Computed values

At the PBEsol level, F5 In2 Pd1 (space group P4/mmm, #123) shows a volume of 18.4 Å³/atom. At the PBEsol level, Cd1 Hg1 S1 Se1 (space group Cm, #8) shows a volume of 26.8 Å³/atom.